DFT results

Formula & Case & Method & Remark & Quadrupole coupling C_Q of ¹⁷O [MHz] & Field-gradient asymmetry η \\
\hline
a-InGaZnO$_4$ obtained at a quenching rate of 270 K ps⁻¹ & O atom (bonded to 2 Ga and 1 Zn; 2.85 Å from the defect) at an O vacancy (charge +2; the missing O was bonded to 1 Ga and 2 Zn; nearest metals Ga at 2.0 Å, Ga at 3.0 Å, Zn at 3.0 Å, Zn at 3.0 Å and Ga at 3.1 Å) & DFT-r2SCAN & such values missed their lab check; a learned potential made the glass; includes a lasting rearrangement of the glass & 5.20 & 0.53 \\